MoPt3Al2 (P4/mmm) / SevenNet-l3i5 (machine-learned potential) / bulk modulus 179 GPa
RbK2NaCl4 (P2/m) / DFT-HSE06 / bulk modulus 18 GPa
ordered Ga0.2Al0.8Sb (I-4m2) / PET-OMAD-S (machine-learned potential) / bulk modulus 47 GPa
KRbLaYS4 (P2/m) / DFT-HSE06 / bulk modulus 42 GPa
magnesium silver antimonide (MgAgSb) (P63mc) / PET-OMAD-S (machine-learned potential) / bulk modulus 65 GPa
Ni3Zn3Al (R-3m) / PET-OMat-S (machine-learned potential) / bulk modulus 128 GPa
K2Zn2STe2 (C2/m) / PET-OMAD-S (machine-learned potential) / bulk modulus 26 GPa
Sb2AlAs3 (P-3m1) / DFT-PBEsol / bulk modulus 79 GPa
Be4Br6ICl (P1) / rVV10 / bulk modulus 12 GPa
Mg3CdO4 (R-3m) / DFT-PBEsol / bulk modulus 152 GPa
ZrLiSi (P-6m2) / HISS / bulk modulus 111 GPa
HfAuMg2 (F-43m) / DFT-HSE06 / bulk modulus 91 GPa
B4P2AsSb (P3m1) / DFT-PBEsol / bulk modulus 140 GPa
Tl4SbBi3 (P-43m) / PET-OMAD-S (machine-learned potential) / bulk modulus 32 GPa
magnesium telluride (MgTe) (Pmmn) / DFT-PBEsol / bulk modulus 22 GPa
ordered TaSe0.75S1.25 (Cm) / r²SCAN+D3(BJ) / bulk modulus 46 GPa